amorphous phase of InGaZnO4 (270 K/ps quench), O vacancy (charge +1) by LAK on r2SCAN geometries (remark: not checked against measurements; a learned potential made the glass; such forms are almost never the stable ones; some sites may ionize in a larger cell; some sites aren't minima in HSE06; some sites ionize in HSE06) => standard deviation of the full EPR spectrum due to In, Ga and H hyperfine coupling, averaged over 26 sites 190.3 mT, smallest overall electron spin resonance rms line width due to In, Ga and H hyperfine structure among 26 sites 7.8 mT, highest root-mean-square width of the overall ESR hyperfine envelope from In, Ga and H nuclei among 26 sites 539.7 mT, 1σ scatter over 26 sites in the square root of the second central moment of the full ESR spectrum from In, Ga and H hyperfine splittings 153.0 mT